crystal & space group & case & method & result \\
\hline
CeSr2O4 & No. 55 & (100) slab, 15.2 Å thick layer & HSE06 & average nearest-neighbor distance 2.284 Å; separation of the film's two opposite outermost atomic planes 14.41 Å; smallest interatomic separation 2.060 Å \\
NiMoB2 & No. 11 & (010) slab, 4.5 Å thick layer & r2SCAN & average nearest-neighbor distance 1.948 Å; separation of the film's two opposite outermost atomic planes 3.234 Å; smallest interatomic separation 1.691 Å \\
MoV2O6 & No. 136 & (101) slab, 8.1 Å thick layer & PBEsol & average nearest-neighbor distance 1.806 Å; separation of the film's two opposite outermost atomic planes 7.736 Å; smallest interatomic separation 1.725 Å \\
TiPtAuCu & I-4m2 & (100) surface, 11.7 Å film & r2SCAN & average nearest-neighbor distance 2.667 Å; separation of the film's two opposite outermost atomic planes 10.05 Å; smallest interatomic separation 2.565 Å \\
Rb2PdSSe & Imm2 & (100) surface, 7.4 Å film & r2SCAN & average nearest-neighbor distance 2.702 Å; separation of the film's two opposite outermost atomic planes 6.376 Å; smallest interatomic separation 2.226 Å \\
Mg6S5Se & No. 12 & (010) slab, 5.5 Å thick layer & HSE06 & average nearest-neighbor distance 2.555 Å; separation of the film's two opposite outermost atomic planes 3.716 Å; smallest interatomic separation 2.490 Å \\
HgCd2Te3 & No. 36 & (110) slab, 13.8 Å thick layer & HSE06 & average nearest-neighbor distance 2.796 Å; separation of the film's two opposite outermost atomic planes 11.95 Å; smallest interatomic separation 2.747 Å \\
Mo2Ni & I4/mcm & (101) surface, 9.2 Å film & r2SCAN & average nearest-neighbor distance 2.443 Å; separation of the film's two opposite outermost atomic planes 7.599 Å; smallest interatomic separation 2.392 Å \\
Sr6RhSb2 & P-62m & (10-10) surface, 7.5 Å film & r2SCAN & average nearest-neighbor distance 3.219 Å; separation of the film's two opposite outermost atomic planes 6.517 Å; smallest interatomic separation 3.153 Å \\
Cs2CuAuCl2Br4 & I4/mmm & (100) surface, 7.5 Å film & HSE06 & average nearest-neighbor distance 2.590 Å; separation of the film's two opposite outermost atomic planes 7.399 Å; smallest interatomic separation 2.121 Å \\
Ga5CuTi4 & No. 83 & (110) slab, 8.8 Å thick layer & r2SCAN & average nearest-neighbor distance 2.599 Å; separation of the film's two opposite outermost atomic planes 7.560 Å; smallest interatomic separation 2.486 Å \\
CsRbTlBi & Imm2 & (010) surface, 15.7 Å film & r2SCAN & average nearest-neighbor distance 3.424 Å; separation of the film's two opposite outermost atomic planes 13.58 Å; smallest interatomic separation 3.052 Å \\
CuCaP2 & No. 63 & (100) slab, 10.2 Å thick layer & r2SCAN & average nearest-neighbor distance 2.458 Å; separation of the film's two opposite outermost atomic planes 8.342 Å; smallest interatomic separation 2.265 Å \\
ScAu5 & - & (010) film, about 8 Å thick, with Cu for the outermost Au & PBEsol & average nearest-neighbor distance 2.550 Å; vertical distance between the top and bottom atoms 5.724 Å; distance from a substituted site to the nearest host atom in the film 2.541 Å \\
TiHfSe4 & No. 74 & (110) slab, 5.2 Å thick layer & r2SCAN & average nearest-neighbor distance 2.457 Å; separation of the film's two opposite outermost atomic planes 3.100 Å; smallest interatomic separation 2.407 Å \\
SnIn2Ag2 & No. 127 & (101) slab, 9.1 Å thick layer & r2SCAN & average nearest-neighbor distance 2.848 Å; separation of the film's two opposite outermost atomic planes 8.411 Å; smallest interatomic separation 2.732 Å \\
Pt3RhNb4 & No. 123 & (110) slab, 9.9 Å thick layer & r2SCAN & average nearest-neighbor distance 2.747 Å; separation of the film's two opposite outermost atomic planes 7.928 Å; smallest interatomic separation 2.713 Å \\
VCu2S4 & No. 111 & 2D sheet, 2 ML & r2SCAN+D3(BJ) & average nearest-neighbor distance 2.194 Å; vertical distance between the top and bottom atoms 7.396 Å; mean layer spacing 4.932 Å \\
W2VGe3Si3 & No. 107 & (110) slab, 4.6 Å thick layer & r2SCAN & average nearest-neighbor distance 2.496 Å; separation of the film's two opposite outermost atomic planes 3.181 Å; smallest interatomic separation 2.334 Å \\
Ni5Ir & No. 8 & (010) slab, 6.4 Å thick layer & PBEsol & average nearest-neighbor distance 2.397 Å; separation of the film's two opposite outermost atomic planes 5.036 Å; smallest interatomic separation 2.363 Å \\
HgCsBrI2 & No. 11 & (010) slab, 13.4 Å thick layer & r2SCAN & average nearest-neighbor distance 2.881 Å; separation of the film's two opposite outermost atomic planes 10.72 Å; smallest interatomic separation 2.578 Å \\
hexagonal W2N3 & - & 2D sheet, 1-layer slab & r2SCAN+D3(BJ) & average nearest-neighbor distance 2.046 Å; vertical distance between the top and bottom atoms 5.136 Å; a 2.889 Å \\
W2Zr2C3 & No. 166 & (11-20) slab, 6.3 Å thick layer & r2SCAN & average nearest-neighbor distance 2.102 Å; separation of the film's two opposite outermost atomic planes 4.831 Å; smallest interatomic separation 1.940 Å \\
GdAl & - & (110) film, about 8 Å thick, with Ga for the outermost Al & PBEsol & average nearest-neighbor distance 3.084 Å; vertical distance between the top and bottom atoms 5.180 Å; distance from a substituted site to the nearest host atom in the film 3.065 Å \\
MoV2Ge6 & No. 21 & (001) slab, 6.6 Å thick layer & PBEsol & average nearest-neighbor distance 2.576 Å; separation of the film's two opposite outermost atomic planes 4.668 Å; smallest interatomic separation 2.492 Å \\
fergusonite NbGdO4 & - & (010) slab, 16.5 Å thick layer & PBEsol & average nearest-neighbor distance 1.940 Å; separation of the film's two opposite outermost atomic planes 15.69 Å; smallest interatomic separation 1.831 Å \\
Al6Zn3La2 & No. 189 & (10-10) slab, 13.4 Å thick layer & r2SCAN & average nearest-neighbor distance 2.674 Å; separation of the film's two opposite outermost atomic planes 11.89 Å; smallest interatomic separation 2.522 Å \\
B2 AlPt & No. 221 & (110) slab, 10.8 Å thick layer & r2SCAN & average nearest-neighbor distance 2.590 Å; separation of the film's two opposite outermost atomic planes 8.735 Å; smallest interatomic separation 2.535 Å \\
Zn2Rh2Sr & No. 139 & (100) slab, 4.3 Å thick layer & r2SCAN & average nearest-neighbor distance 2.566 Å; separation of the film's two opposite outermost atomic planes 2.449 Å; smallest interatomic separation 2.436 Å \\
Rh2MgSi & No. 225 & (110) slab, 4.2 Å thick layer & r2SCAN & average nearest-neighbor distance 2.475 Å; separation of the film's two opposite outermost atomic planes 3.010 Å; smallest interatomic separation 2.393 Å \\
SrSbS2I & No. 11 & (110) slab, 16.8 Å thick layer & HSE06 & average nearest-neighbor distance 2.700 Å; separation of the film's two opposite outermost atomic planes 15.78 Å; smallest interatomic separation 2.372 Å \\
Y3C2 & P-3m1 & (11-20) surface, 3.6 Å film & r2SCAN & average nearest-neighbor distance 2.214 Å; separation of the film's two opposite outermost atomic planes 1.847 Å; smallest interatomic separation 2.173 Å \\